Simulation summary

Within HSE, cuspidine-type Ga$_2$La$_4$O$_9$ is found to have an energy of formation of -3.1 eV/atom. Within derived from HSE06, and from the study of self-trapping (r2SCAN, with the carrier's self-interaction removed), with any spin-orbit correction, triclinic K$_3$AgMg$_4$(AsO$_4$)$_2$(PO$_4$)$_2$·4H$_2$O (P1, No. 1) is found to have a calculated band gap, with any spin-orbit shift, less the depth of the self-trapped hole's level of 1.99 eV. double perovskite TaAlCa$_2$O$_6$ was studied in r²SCAN, where its bulk modulus equals 192 GPa. tetragonal Hg$_4$NiTi$_4$ (I4/mmm, No. 139) was studied in r²SCAN, where its energy of formation equals -0.1 eV/atom. Within r²SCAN, the (101) surface of ZrS (C2/m) is found to have a work function of 3.6 eV. Within r²SCAN, tetragonal PtRb$_2$H$_4$ (P4$_2$/mnm, No. 136) is found to have a calculated band gap of 3.6 eV. Within r²SCAN, a H$_{i}$ center in monoclinic W$_{31}$N$_{48}$ (C2, No. 5) is found to have a binding energy of one added H atom of 1.22 eV, a volume that one added H atom takes up of 1.9 Å³ and a change of the cell's net moment with one H atom added of -1.23 μB. Experimentally, MnAl (τ (L1_0), P4/mmm) has a density of 5.2 g/cm³. Within r²SCAN, orthorhombic manganese aluminum (MnAl) (Pmma, No. 51) is found to have a density of 4.84 g/cm³, an energy above competing phases of 32 meV/atom, a cohesive energy of 3.70 eV/atom and a states at Fermi level of 0.47 per eV per atom. NiGaSi (P4/nmm) was studied in r²SCAN, where its bulk modulus equals 147 GPa. Within PBEsol, at the excited state's structure, Ca2Gd4Al7Si3O23N (C2) is found to have a depth of Ce³⁺'s 5d level below the conduction band of 0.59 eV. Within r²SCAN, the (112) surface of orthorhombic Cu$_3$OCl$_2$ (Imm2, No. 44) is found to have a surface energy of 0.2 J/m2. Within r²SCAN, tetragonal Ir$_2$NaSi$_2$ (P4/nmm, No. 129) is found to have a volume of 16 Å³/atom. Within r²SCAN, monoclinic Fe$_3$Te$_4$ (C2/c, No. 15) is found to have a volume of 24 Å³/atom. Within r²SCAN, Al16P8I13Br11 (P1) is found to have a volume of 31 Å³/atom. tetragonal ZnRh$_2$Co (P4/mmm, No. 123) was studied in r²SCAN, where its shear modulus equals 85 GPa and its Young's modulus equals 225 GPa. SrY3Si4 (P-1) was studied in r2SCAN+rVV10, where its density equals 4.25 g/cm³, its energy above competing phases equals 69 meV/atom, its cohesive energy equals 5.05 eV/atom and its states at Fermi level equals 0.46 per eV per atom. Within r²SCAN, tetragonal Ag$_2$SrO$_2$ (P4$_1$2$_1$2, No. 92) is found to have an energy of formation of -1.3 eV/atom. Within r²SCAN, orthorhombic HgAgNb (Cmme, No. 67) is found to have a volume of 19 Å³/atom. UO2(SO4) (P21/c) was studied in HSE, where its calculated least direct gap equals 4.09 eV. Within r²SCAN, MgNi2Si2 (I4/mmm) is found to have a shear modulus of 31 GPa and a Young's modulus of 85 GPa. A V$_{Ca}$ (q = 0) center in orthorhombic BiAlAgY$_4$Ca (Fmmm, No. 69) was studied in r²SCAN, where its change of the net moment by a vacancy equals 0.00 μB. SrLaAlVO6 (I-4m2) was studied in r2SCAN+U, where its density equals 5.95 g/cm³. Within HSE, monoclinic YLa$_3$S$_6$ (C2/m, No. 12) is found to have a calculated least direct gap of 2.87 eV and a calculated band gap with spin-orbit coupling of 2.70 eV. The (001) surface of monoclinic PdBa$_2$H$_4$ (P2$_1$/m, No. 11) was studied in r2SCAN+rVV10, where its surface energy equals 0.6 J/m2. Within r²SCAN, the (001) surface of monoclinic Zr$_5$MgCe$_2$N$_{10}$ (Cm, No. 8) (remark: may be polar) is found to have a surface energy of 1.4 J/m2. Within r2SCAN+rVV10, the (0001) surface of rhombohedral SnCa$_2$Br$_6$ (R$\bar{3}$m, No. 166) is found to have a surface energy of 0.1 J/m2. monoclinic Sn$_7$AlGa$_{15}$SiO$_{40}$ (Pm, No. 6) was studied in r2SCANh, where its energy of formation equals -2.0 eV/atom. The (0001) surface of trigonal actinium(III) oxide (Ac$_2$O$_3$) (P$\bar{3}$m1, No. 164) was studied in r2SCAN+rVV10, where its surface energy equals 1.0 J/m2. cubic Nb$_2$Zr$_7$N$_9$ (Fm$\bar{3}$m, No. 225) (nonmagnetic calculation) was studied in r²SCAN, where its energy of formation equals -1.8 eV/atom. triclinic V$_{11}$Gd$_{12}$O$_{36}$ (P$\bar{1}$, No. 2) was studied in r²SCAN, where its largest atomic moment equals 6.85 μB, its magnetisation equals 1.11 T and its lead of parallel spins over the best other order equals -20 meV per magnetic atom. tetragonal Zn$_4$P$_2$BrCl (I$\bar{4}$2m, No. 121) was studied in r²SCAN, where its bulk modulus equals 51 GPa. Within r²SCAN, rhombohedral Ir$_4$Zr$_3$ (R$\bar{3}$, No. 148) is found to have a bulk modulus of 208 GPa.